Formula, Symmetry, System, Method, Remark, Result, lab value
hexagonal Ba2Sr3Ga5Sn, P-6m2, "point defect V_Ga^0 (3-fold site), periodic cell with 33 atoms", DFT-r2SCAN, -, DOS near EF (about ±0.4 eV) 0.292 states/eV per atom, -
monoclinic Pb4STeSe2, P21/m, -, PET-OMAD-S (machine-learned potential), -, transverse elastic wave velocity in the polycrystal 1.650 km/s; θD from elastic constants 178.6 K, -
Pt2Pd5Al, Pbam, "neutral N interstitial, 32-atom cell, from the pure elements", DFT-HSE06, doubtful: it includes the strain energy of another functional's geometry, formation energy E_f 1.93 eV, -
wurtzite AlAs, P63mc, "Sb substituting for As, 1 in 24", rSCAN, -, calculated largest energy gap near the Fermi level 1.999 eV; calculated E_LUMO − E_HOMO 1.999 eV, "undoped AlAs (cubic, F-43m): band gap 2.16 eV (indirect)"
monoclinic Bi3InSe6, P21/m, "point defect S_Se (site 2 of 6), 1 of 24 replaced", DFT-r2SCAN, -, substitution energy -0.01 eV, -
rhombohedral Cs5AuAs2, R-3m, "(11-20) surface plane, t_film = 12.3 Å", HSE12, -, EA 1.28 eV, -
rhombohedral Pb2SnBr6, R-3m, "point defect Pb_Br^0 (site 2 of 3), 36-atom supercell, elemental reference states", r²SCAN+rVV10, -, formation energy E_f 3.81 eV, -
portlandite (CaH2O2), -, "point defect V_H^0, 70-atom supercell, elemental reference states", DFT-HSE06, doubtful: it includes the strain energy of another functional's geometry, formation energy E_f 2.98 eV, -
hexagonal CsMnBr3, P63/mmc, -, MS1, not the ground state, net magnetization 1.00 μB per atom, -
trigonal Cd4Zn4Se7Te, P3m1, "point defect Sb_Se (site 7 of 7), 14.3% Sb-doped", DFT-r2SCAN, -, length of lattice vector a 4.188 Å; c-axis length 28.48 Å; average distance from the impurity site to the 4 nearest atoms 2.701 Å; per-atom volume change ΔV/V0 2.156 %, -
HfZrCr4, F-43m, -, AM05, -, DOS near EF (about ±0.4 eV) 0.799 states/eV per atom, -
rhombohedral Sc4Cu2GaAl, R-3m, -, HISS, -, DOS near EF (about ±0.4 eV) 0.405 states/eV per atom, -
monoclinic Sc8C2TeSeS2, C2/m, -, DFT-r2SCAN, -, DOS near EF (about ±0.4 eV) 0.577 states/eV per atom; enthalpy of mixing ΔH_mix from the Imma end members Sc4CSeS and Sc4CTeS -0.932 meV per atom, -
LaNiRuGe2, I-4m2, -, SevenNet-l3i5 (machine-learned potential), -, Hill-averaged shear modulus GH 32.83 GPa; Hill Young's modulus EH 89.21 GPa; C11 156.2 GPa; C12 78.14 GPa; C13 89.18 GPa; C33 126.0 GPa, -
tetragonal LaCu4P3, P4/mmm, "point defect P_Cu^0, periodic cell with 32 atoms", DFT-r2SCAN, -, DOS near EF (about ±0.4 eV) 0.292 states/eV per atom, -
Ti3HfCN3, Pm-3m, "Sn substituting for Hf, 1 in 4", DFT-PBEsol, -, DOS near EF (about ±0.4 eV) 0.376 states/eV per atom, -